Calculated properties

With HLE16, we obtain for In on the Mg site in karrooite (MgTi<sub>2</sub>O<sub>5</sub>) (substitution level 1/6) a cell spin magnetic moment of 1 Bohr magnetons and a maximum site-projected spin moment of 0.136 Bohr magnetons.
Calculations on S on the O site (site 2 of 2) in CrO<sub>2</sub> (space group Pnma, no. 62) (S doping level: 6.25%) with HSE yield a cell spin magnetic moment of 16 Bohr magnetons and a maximum site-projected spin moment of 2.429 Bohr magnetons.
With GAM, we obtain for As on the Se site in ordered ZnS<sub>0.5</sub>Se<sub>0.25</sub>Te<sub>0.25</sub> (space group I-4, no. 82) (substitution level 1/5) a cell spin magnetic moment of 0.997 Bohr magnetons and a maximum site-projected spin moment of 0.227 Bohr magnetons.
Calculations on a neutral B vacancy (site 3 of 3) in trigonal Fe<sub>3</sub>B<sub>7</sub>O<sub>13</sub>Cl boracite (48-atom supercell) with PBEsol+SOC yield a cell spin magnetic moment of 26.98 Bohr magnetons, a maximum site-projected spin moment of 3.822 Bohr magnetons and a maximum on-site orbital magnetic moment (absolute value) of 0.137 Bohr magnetons.
Calculations on Zr on the Ga site in GaS (space group R-3m, no. 166) (substitution level 1/14) with rVV10 yield a cell spin magnetic moment of 0.992 Bohr magnetons and a maximum site-projected spin moment of 0.379 Bohr magnetons.
Calculations on vanadium on the Ti site (site 1 of 2) in hexagonal BaTiO<sub>3</sub> (substitution level 1/6) with r²SCAN yield a cell spin magnetic moment of 1 Bohr magnetons and a maximum site-projected spin moment of 0.833 Bohr magnetons.
With LDA, we obtain for Se on the As site in Cs<sub>2</sub>GeAs<sub>2</sub> (space group Ibam, no. 72) (substitution level 1/12) a cell spin magnetic moment of 1 Bohr magnetons and a maximum site-projected spin moment of 0.212 Bohr magnetons.
Calculations on Sc on the Zr site in Ba<sub>2</sub>ZrRhO<sub>6</sub> (space group Fm-3m, no. 225) (substitution level 1/4) with HSE yield a cell spin magnetic moment of 5 Bohr magnetons and a maximum site-projected spin moment of 1.004 Bohr magnetons.
With GGA-PBEsol, we obtain for Ta substituting for U in Cs2US4 (space group I4/mmm) (1 in 5) (remark: doubtful) a cell spin magnetic moment of 0.467 Bohr magnetons and a maximum site-projected spin moment of 0.031 Bohr magnetons.
With PBEsol+SOC, we obtain for Ti on the In site in chalcopyrite AgInS<sub>2</sub> (substitution level 1/10) (remark: doubtful: the moment doesn't fit the electron count, so bands are partly filled on this k-mesh) a cell spin magnetic moment of 0.750 Bohr magnetons, a maximum site-projected spin moment of 0.572 Bohr magnetons and a maximum on-site orbital magnetic moment (absolute value) of 0.023 Bohr magnetons.
With r2SCAN+rVV10, we obtain for N on the O site (site 5 of 5) in Co<sub>2</sub>B<sub>2</sub>O<sub>5</sub> (space group P-1, no. 2) (substitution level 1/20) a cell spin magnetic moment of 25 Bohr magnetons and a maximum site-projected spin moment of 2.741 Bohr magnetons.
Calculations on Sn on the P site in ordered Mg<sub>0.5</sub>Zn<sub>0.5</sub>SiP<sub>2</sub> (space group I-4, no. 82) (substitution level 1/16) with r2SCAN+D3(BJ) yield a cell spin magnetic moment of 1 Bohr magnetons and a maximum site-projected spin moment of 0.198 Bohr magnetons.